First-principles data

With DFT-r2SCAN, we obtain for cleavage on the (101) plane of TiAl (space group P4/mmm) (L10 structure, cut between atomic planes 1.42 Å apart, with Ti and Al outermost on both sides) (remark: r2SCAN probably overstates the clean faces' magnetism) a largest site magnetic moment with the two halves pulled rigidly apart by 1.9 Å of 0.85 μ_B, a largest site magnetic moment with the two halves pulled rigidly apart by 2.6 Å of 0.98 μ_B, a largest site magnetic moment with the two halves pulled rigidly apart by 3.6 Å of 1.06 μ_B and a maximum local magnetic moment at large rigid separation of 1.10 μ_B.
With HISS, we obtain for an N dangling bond (backed by two Si) with added OH near the interface of nitrided SiO2 on Si(001) (within non-crystalline SiO2, 2.0 Å from interface no. 2) (remark: one site in one model; shallow levels aren't counted; a lower structure may be missing) a Fermi-level-independent charge state within the band gap of Si of 0.00 e.
Calculations on arsenic on the gallium site near the Al2O3/arsenic-terminated GaAs(001) interface (8.1 Å into GaAs from interface 2, lower As-terminated (001) GaAs against Al2O3, site bonded to 4 As) with DFT-HSE06 (remark: one site in one model) yield a spin-only total magnetic moment of the supercell, charge state +2 of 0.00 μ_B, an As–As bond length, the shortest bond of the As atom, in charge state +2 of 2.470 angstrom and a partial charge of the arsenic atom from intrinsic atomic orbitals, charge state +2 of 0.30 e.
With PW6B95-D3(BJ)//ωB97X-D3(BJ), we obtain for the gas-phase abstraction MoO2Cl2 + GeH3 → MoO2Cl + GeH3Cl (remark: the same calculation in ωB97M-V missed its lab check on activation energies; the saddle lies below the separated products; part of the path wasn't followed, so the barrier may be higher) a transition-state enthalpy at 298 K (relative to the separated reactants, doublet path) of -21.4 kJ/mol.
With HSE06-D3(BJ)//r2SCAN+rVV10, we obtain for the reaction C2H2(g) → C2H2* (addition to dangling bonds; one C atom bonds to each site) at two top atoms that face each other across a trough (bare Ge and bare Ge) on Ge(110) surface with its remaining dangling bonds terminated by H (1.36 nm² surface cell) (remark: not checked against measurements) a ΔE_ads before reaction (negative if bound) of -0.59 eV and a reaction energy ΔE, separated reactants → product of -2.86 eV.
With HSE06 + transition-state theory with a kT/h prefactor, we obtain for a regular In-O bond near the interface of Al2O3 on cation-terminated In0.5Ga0.5As(001) (0.5 Å into the amorphous Al2O3 from interface 1, the upper cation-terminated (001) face of In0.5Ga0.5As against Al2O3, total charge 0, reaction: In-O + H2O → In-OH + H-O) (remark: one path at one site in one model; not checked against measurements) a log₁₀ of the forward reaction rate (s⁻¹) including zero-point energy at 125 °C of 7.0 and a log₁₀ of the forward reaction rate (s⁻¹) including zero-point energy at 400 °C of 9.7.
With ωB97M-V/SMD//B3LYP-D4, we obtain for the aqueous reaction of two HF cleaving the Si-C bond of the SiC-or-SiCO cluster model Si(OH)F2-CH2SiH3 (associative reaction path, 1 M etchant as a preformed complex, 3 added explicit waters) (remark: this method missed its lab check) an electronic energy ΔE of the prereaction complex referenced to the free reactants of -26.5 kJ/mol, an electronic energy of TS1 (Si–F bond formation and 4 H transfers) relative to the separated reactants of -7.1 kJ/mol, a first-intermediate (adduct) electronic energy relative to the free reactants of -43.4 kJ/mol, a TS2 electronic energy relative to separated reactants (Si-F bond forming, H transfer) of -17.5 kJ/mol, a ΔE_elec of INT2 (adduct) vs. separated reactants of -46.9 kJ/mol and an electronic energy of the third TS with respect to the isolated reactants, Si-C bond cleavage coupled with transfer of 3 H of 70.6 kJ/mol.
Calculations on a vacancy–Al defect pair (V_{Ga}–Al_{Zn}) in InGaZnO4 (space group P2/m, #10) (ordered cations, spin moment of 1 μB in the -1 charge state and 0 μB in the -2 charge state) with DD-r2SCAN (remark: one charge is never the lowest (negative U); the same atoms are lower as another defect) yield a (-1/-2) thermodynamic transition level above the valence band edge of 2.09 eV and a (-1/-2) thermodynamic transition level below the conduction band edge of 1.99 eV.
With r2SCAN with semicore states, we obtain for an O atom (bonded to 1 Ga and 3 Zn at 1.84 to 2.32 Å) in gallium zinc oxide (amorphous, 1 Ga per 1 Zn) (quenched sample no. 4, free of defects) (remark: such values missed their lab check; a learned potential made the glass) a ¹⁷O C_Q of 3.71 MHz.
With HSE06 on r2SCAN geometries, we obtain for a Zn atom (neighbours O at 1.90, 1.93, 1.95 and 2.36 Å; H at 1.74 Å; nearest metal Ga at 2.96 Å; 1.74 Å from the defect) at an O vacancy holding two H (charge +1; as two H on metals; the missing O was bonded to 2 Ga and 1 Zn; nearest metals Ga at 1.8 Å, Ga at 2.2 Å, Zn at 2.3 Å, Ga at 2.9 Å and Ga at 3.2 Å) in gallium zinc oxide (amorphous, 5 Ga per 1 Zn) (remark: a learned potential made the glass; the structure isn't a minimum in HSE06; this form is never the stable one in HSE06) a s contribution to the local spin moment in the PAW sphere of -0.006 electrons, a p component of the local spin magnetization in the PAW sphere of 0.028 electrons and an on-site d spin population (PAW sphere) of 0.060 electrons.
Calculations on H2O2 adsorbed on bare Pt(111) (coverage 0.94 per nm², intact) with rev-vdW-DF2 (remark: the same calculation in r2SCAN+rVV10 missed its lab check; at best metastable, as a reacted form is lower in r2SCAN+rVV10) yield an E_slab+ads − E_slab − E_ads,free of -0.49 eV.
With LAK on r2SCAN geometries, we obtain for a Zn atom (bonded to 4 O; 3.03 Å from the defect) at an O vacancy holding one H (charge +1; as H on metal; the missing O was bonded to 2 In and 1 Ga; nearest metals Ga at 1.9 Å, In at 1.9 Å, In at 2.5 Å, Ga at 2.9 Å and Zn at 3.0 Å) in amorphous mixed oxide of indium, gallium and zinc in the atomic proportions 2:3:1 (remark: such values missed their lab check; a learned potential made the glass; the sign means little, as η is near 1) a C_Q (e²qQ/h) of ⁶⁷Zn of -22.9 MHz.
Calculations on a Sc–N defect pair (Sc_{Hf}–N_{O}) in HfZrO4 (space group Pc, #7) (polar orthorhombic phase, Hf and Zr in alternate (001) planes, charge 0, at a 3-fold site of O, C1 symmetry, local vibrational mode: the only one, mainly a stretch of O-N) with DFT-r2SCAN (remark: may lie within the host's longitudinal optical band) yield a mode kinetic energy fraction on the defect N of 0.51 and a fractional contribution to the kinetic energy of the mode from one oxygen atom located 1.52 Å from the defect nitrogen of 0.33.
Calculations on V_O near the a-HfO2/a-Al2O3 interface (within non-crystalline Al2O3, 0.1 Å from interface no. 1) with DFT-HSE06 (remark: one site in one model; the glass itself may hold the carrier; the defect moves or rebonds away from this site; a lower structure may be missing; this method missed its lab check) yield a (+2/-1) charge transition level above the a-HfO2 VBM of 4.89 eV.
With DFT-r2SCAN, we obtain for a Nb–In defect pair (Nb_{Hf}–In_{Hf}) in monoclinic HfO2 (total magnetic moment 1 μB for q = -1 and 2 μB for q = -2, metastable configuration at q = -1) (remark: the pair isn't bound at some charges; the host also self-traps holes; such values missed their lab check) a PL band width W(0 K) for hole capture by the -2 state of 0.52 eV.
With HSE06 on r2SCAN geometries, we obtain for a Zn atom (bonded to 4 O; 2.41 Å from the defect) at interstitial H (charge -1; as a hydroxyl; nearest metals Ga at 2.4 Å, Zn at 2.4 Å, Ga at 2.5 Å, Ga at 2.5 Å and In at 2.8 Å) in amorphous mixed oxide of indium, gallium and zinc in the atomic proportions 1:4:1 (remark: such values missed their lab check; a learned potential made the glass; metals trap two of the electrons, and in HSE06 such forms are almost never as stable as charge +1; the sign means little, as η is near 1) a C_Q (e²qQ/h) of ⁶⁷Zn of -8.5 MHz.
Calculations on the reaction Ni(CH2CHCH2)2* → Ni(CH2CHCH2)(CH2CHCH)* + H* on Al/Ni-terminated NiAl(110) precovered with 12.8 Al per nm² (0.94 nm² cell) with optB88-vdW//rev-vdW-DF2 (remark: the same calculation in rev-vdW-DF2 missed its lab check on clean surfaces' barriers; the surface itself rearranges) yield an ETS − EIS, with the adsorbed reactant as initial state of 1.01 eV and an Ea,app (from the gas-phase reactant) of -1.08 eV.
Calculations on the reaction Ni2Al3(s) + Ni(EtCp)2(g) → 3 NiAl(s) + 19/2 C(s) + 9/2 CH4(g) with RPBE//rev-vdW-DF2 (remark: this method missed its lab check, putting depositions too far uphill) yield a ΔE_elec of reaction of -5.67 eV, a reaction Gibbs energy at 200 °C with all gaseous species at partial pressures of 1 bar of -7.79 eV, a reaction Gibbs energy at 300 °C with all gaseous species at partial pressures of 1 bar of -8.18 eV and a reaction Gibbs energy at 400 °C with all gaseous species at partial pressures of 1 bar of -8.54 eV.
Calculations on CpAl(N(CH3)2)2 on Al/Ru-terminated RuAl(110) with RPBE//rev-vdW-DF2 (remark: the same calculation in rev-vdW-DF2 missed its lab check; an adsorbate's ring lies on the surface, and has nearly left its metal) yield an E_form vs. Al(N(CH3)2)2Cp(g) of -1.45 eV and a ΔEf [Al(s), CH4(g), NH3(g), H2(g) reference] of 9.52 eV.
With optB88-vdW//rev-vdW-DF2, we obtain for HCHO* → HCO* + H* on Mo(110) precovered with 2.7 CH2CHCH2/nm² (surface cell area 1.12 nm²) (remark: the same calculation in rev-vdW-DF2 missed its lab check on clean surfaces' barriers) an ETS − EIS, with the adsorbed reactant as initial state of 0.51 eV, an Ea of the reverse step, with the products adsorbed apart as the reference of 1.09 eV and a TS energy shift, covered minus clean surface, gas-referenced of 0.21 eV.
With DFT-r2SCAN, we obtain for an O atom (bonded to 3 Ga; 2.47 Å from the defect) at an O vacancy with one H 3.8 Å away (charge -1; as H on metal; the missing O was bonded to 2 Ga and 1 Zn; the metals nearest to the vacant site are Zn at 1.7 Å, Ga at 1.8 Å, Zn at 2.1 Å, Zn at 2.4 Å and Zn at 2.8 Å) in gallium zinc oxide (amorphous, 1 Ga per 2 Zn) (remark: such values missed their lab check; a learned potential made the glass; metals trap two of the electrons, and in HSE06 such forms are almost never as stable as charge +1) a ¹⁷O C_Q of 6.20 MHz and a quadrupole asymmetry parameter η of 0.09.
Calculations on an ordered monolayer of the phosphonic acid C12H24F3O3P (R-PO(OH)2 → RPO3H* + ½ H2, R = 12,12,12-trifluorododecyl) on bare Ag(111) (3.47 molecules per nm², 1 per cell) with BEEF-vdW on rev-vdW-DF2 geometries (remark: not checked against measurements) yield a SAM formation energy per molecule vs the unfunctionalized surface and gas-phase precursor (negative if exothermic) of -1.63 eV and a Φ_bare of 4.68 eV.
Calculations on Co diffusion along the coincidence interface of Cu(111) with Al-terminated α-Al2O3(0001) (matched at 13:4 surface cells, rotated by 13.9°, Al2O3 strained by -4.2% and -4.2%) with DFT-PBEsol (remark: the same calculation in r2SCAN missed its lab check; an idealized interface; the cell's two interfaces act on each other across the thin layer) yield a segregation energy from the energetically most favorable site in bulk copper (negative if exothermic) of -0.30 eV.
Calculations on a vacancy–Al defect pair (V_{C}–Al_{C}) in diamond (C) (charge 0, spin 1/2, about Cs symmetry, nucleus: C with 4 C at 1.53 to 1.54 Å, 2.45 Å from the atom with the most spin, mean of 4 alike) with r2SCAN on HSE06 geometries (remark: in a test radical the isotropic part was over 25% off the all-electron value) yield a carbon-13 contact hyperfine coupling of 9.86 MHz and a ¹³C anisotropic hyperfine parameter b (A∥ = a + 2b) of 2.31 MHz.